Computed values

Calculations on an H atom (neighbours Ga at 1.62 Å (which has 3 O), Zn at 1.72 Å (3 O); nearest O at 2.67 and 2.68 Å) at an O vacancy holding one H (charge -1; as H on metal; the missing O was bonded to 1 In, 1 Ga and 2 Zn; nearest metals Ga at 1.9 Å, Zn at 2.0 Å, In at 2.2 Å, Zn at 2.7 Å and Ga at 3.5 Å) in reduced-density amorphous InGaZnO4 (ρ = 5.53 g cm⁻³) with r2SCAN (remark: such values missed their lab check, which had only other elements; a learned potential made the glass; it may ionize in a larger cell; metals trap two of the electrons, and in HSE06 such forms are almost never as stable as charge +1) yield a quadrupole coupling C_Q of ²H of 0.085 MHz and a field-gradient asymmetry η of 0.21.
With HSE06 on r2SCAN geometries, we obtain for an H atom (neighbours Ga at 1.58 Å (which has 4 O); nearest O at 2.46 and 2.58 Å) at interstitial H (charge -1; as H on metal; nearest metals Ga at 1.6 Å, Ga at 2.5 Å, Ga at 2.6 Å, Ga at 2.8 Å and Ga at 3.7 Å) in Ga2O3 in the amorphous state (remark: such values missed their lab check, which had only other elements; a learned potential made the glass; usually not the lowest form at this charge; includes a lasting rearrangement of the glass) a quadrupole coupling C_Q of ²H of 0.065 MHz and a field-gradient asymmetry η of 0.09.
With HSE06 on r2SCAN geometries, we obtain for an H atom (neighbours Zn at 1.58 Å (which has 3 O), Zn at 1.90 Å (4 O); nearest O at 2.49 and 2.51 Å) at interstitial H (charge -1; as H on metal; nearest metals Zn at 1.6 Å, Zn at 1.9 Å, Zn at 2.4 Å, Zn at 2.4 Å and Zn at 2.9 Å) in In-Zn-O in the amorphous phase (In:Zn at. ratio 1:5) (remark: such values missed their lab check, which had only other elements; a learned potential made the glass; usually not the lowest form at this charge) a quadrupole coupling C_Q of ²H of 0.066 MHz and a field-gradient asymmetry η of 0.20.
Calculations on an H atom (neighbours Ga at 1.59 Å (which has 3 O); nearest O at 2.54 and 2.71 Å) at interstitial H (charge -1; as H on metal; nearest metals Ga at 1.6 Å, Ga at 2.3 Å, Zn at 2.6 Å, Zn at 3.1 Å and Zn at 3.3 Å) in amorphous In-Ga-Zn-O (In:Ga:Zn = 1:3:6) with r2SCAN (remark: such values missed their lab check, which had only other elements; a learned potential made the glass; usually not the lowest form at this charge) yield a quadrupole coupling C_Q of ²H of 0.075 MHz and a field-gradient asymmetry η of 0.07.
With HSE06 on r2SCAN geometries, we obtain for an H atom (of a hydroxyl; nearest O at 0.997 and 1.69 Å; its O has Ga at 1.83 Å (which has 4 O), Zn at 2.03 Å (4 O)) at interstitial H (charge -1; as a hydroxyl; nearest metals Zn at 2.3 Å, Ga at 2.3 Å, Ga at 2.5 Å, Ga at 3.2 Å and Zn at 3.3 Å) in Ga-Zn-O in the amorphous phase (Ga:Zn at. ratio 1:1) (remark: such values missed their lab check, which had only other elements; a learned potential made the glass; it may ionize in a larger cell; metals trap two of the electrons, and in HSE06 such forms are almost never as stable as charge +1; includes a lasting rearrangement of the glass) a quadrupole coupling C_Q of ²H of 0.200 MHz and a field-gradient asymmetry η of 0.17.
With r2SCAN, we obtain for an H atom (of a hydroxyl; nearest O at 0.980 and 1.89 Å; its O has In at 2.26 Å (which has 6 O), In at 2.28 Å (5 O), In at 2.33 Å (6 O)) at interstitial H (charge +1; as a hydroxyl; nearest metals In at 2.7 Å, In at 2.7 Å, Ga at 2.8 Å, In at 2.8 Å and In at 2.9 Å) in In-Ga-O in the amorphous phase (In:Ga at. ratio 1:1) (remark: such values missed their lab check, which had only other elements; a learned potential made the glass; includes a lasting rearrangement of the glass) a quadrupole coupling C_Q of ²H of 0.251 MHz and a field-gradient asymmetry η of 0.04.
With LAK on r2SCAN geometries, we obtain for an H atom (neighbours Zn at 1.73 Å (which has 3 O), In at 2.14 Å (5 O), In at 2.23 Å (5 O); nearest O at 2.67 and 2.71 Å) at an O vacancy holding one H (charge +1; as H on metal; the missing O was bonded to 3 In and 1 Zn; nearest metals Zn at 2.0 Å, In at 2.2 Å, In at 2.2 Å, In at 2.7 Å and Zn at 3.3 Å) in amorphous In-Zn oxide (In:Zn = 1:1) (remark: such values missed their lab check, which had only other elements; a learned potential made the glass) a quadrupole coupling C_Q of ²H of 0.034 MHz and a field-gradient asymmetry η of 0.62.
Calculations on an H atom (neighbours In at 1.80 Å (which has 4 O), In at 2.36 Å (5 O); nearest O at 2.52 and 2.80 Å) at an O vacancy holding one H (charge +1; as H on metal; the missing O was bonded to 2 In, 1 Ga and 1 Zn; nearest metals In at 2.1 Å, Ga at 2.1 Å, In at 2.2 Å, Zn at 2.4 Å and Zn at 3.4 Å) in amorphous In-Ga-Zn-O (In:Ga:Zn = 4:1:1) with r2SCAN (remark: such values missed their lab check, which had only other elements; a learned potential made the glass) yield a quadrupole coupling C_Q of ²H of 0.049 MHz and a field-gradient asymmetry η of 0.11.
With HSE06 on r2SCAN geometries, we obtain for an H atom (of a hydroxyl; nearest O at 0.969 and 2.32 Å; its O has Ga at 2.15 Å (which has 5 O), In at 2.19 Å (6 O), In at 2.27 Å (3 O)) at interstitial H (charge -1; as a hydroxyl; nearest metals In at 2.6 Å, Ga at 2.6 Å, In at 2.6 Å, Ga at 2.9 Å and Ga at 3.3 Å) in amorphous In-Ga-Zn-O (In:Ga:Zn = 1:2:1) (remark: such values missed their lab check, which had only other elements; a learned potential made the glass; metals trap two of the electrons, and in HSE06 such forms are almost never as stable as charge +1; includes a lasting rearrangement of the glass) a quadrupole coupling C_Q of ²H of 0.290 MHz and a field-gradient asymmetry η of 0.01.
Calculations on an H atom (of a hydroxyl; nearest O at 0.969 and 2.11 Å; its O has Zn at 1.98 Å (which has 5 O), Ga at 2.11 Å (5 O), Ga at 2.18 Å (5 O)) at interstitial H (charge +1; as a hydroxyl; nearest metals Ga at 2.4 Å, Zn at 2.4 Å, Ga at 2.6 Å, Ga at 3.1 Å and Ga at 3.2 Å) in amorphous Ga-Zn oxide (Ga:Zn = 5:1) with HSE06 on r2SCAN geometries (remark: such values missed their lab check, which had only other elements; a learned potential made the glass) yield a quadrupole coupling C_Q of ²H of 0.289 MHz and a field-gradient asymmetry η of 0.04.
With LAK on r2SCAN geometries, we obtain for an H atom (of a hydroxyl; nearest O at 1.012 and 1.61 Å; its O has Ga at 1.87 Å (which has 4 O), Zn at 1.93 Å (4 O)) at interstitial H (charge +1; as a hydroxyl; nearest metals Zn at 2.3 Å, Ga at 2.4 Å, Ga at 2.7 Å, Zn at 2.9 Å and Zn at 3.1 Å) in amorphous In-Ga-Zn-O (In:Ga:Zn = 1:1:2) (remark: such values missed their lab check, which had only other elements; a learned potential made the glass; includes a lasting rearrangement of the glass) a quadrupole coupling C_Q of ²H of 0.165 MHz and a field-gradient asymmetry η of 0.10.